{"compound": "Mn2PdCdSb2", "space_group": "R3m", "method": "PET-OMat-S (machine-learned potential)", "remark": "not the ground state", "K_0 [GPa]": 63}
{"compound": "AsF6Tl", "space_group": "R-3, #148", "method": "HSE06", "theoretical direct band gap [eV]": 5.985}